Calculated properties

1. initially bare Si(111), with adatoms and rest atoms (2×2), after adsorbing 11.7 Br per nm², 1.53 nm² cell: r²SCAN+rVV10 (remark: a rebuilt layer, which a real surface needn't reach; this coverage is unstable against its neighbours, or a lower structure was missed) mean Bader charge before the modification (lifted surface Si bonded to 3 Br of the added atoms) 0.13 e, mean Bader charge after the modification (lifted surface Si bonded to 3 Br of the added atoms) 1.95 e
2. A-La2O3, O self-interstitial, μ_tot(q = +2) = 0 μB, μ_tot(q = +1) = 1 μB, q = +1 in a metastable atomic configuration: HISS (remark: one charge is never the lowest (negative U); one vibration describes it poorly; such values missed their lab check) effective phonon energy (charge +2, along the +2/+1 configuration coordinate) 71 meV, effective phonon energy (charge +1, along the +2/+1 configuration coordinate) 22 meV
3. amorphous In-Ga-Zn oxide (In:Ga:Zn = 2:1:3), O atom (bonded to 2 In and 2 Zn; 3.35 Å from the defect) at an O vacancy holding one H (charge +1; as H on metal; the missing O was bonded to 3 In; nearest metals In at 2.1 Å, In at 2.2 Å, In at 2.6 Å, Ga at 2.7 Å and Ga at 3.2 Å): LAK on r²SCAN geometries (remark: such values missed their lab check; a learned potential made the glass) quadrupole coupling C_Q of ¹⁷O -1.53 MHz
4. an SnS-type monolayer of Si2SSe (Si and S above, Si and Se below), in a form with the polar displacement turned along the zigzag axis, on the polar form's lattice: LDA (remark: not checked against measurements; the gap closes away from the polar form, so it's sensitive to the k-mesh; the gap closes, so it's sensitive to the k-mesh) energy relative to the polar form 173.18 meV per 4-atom cell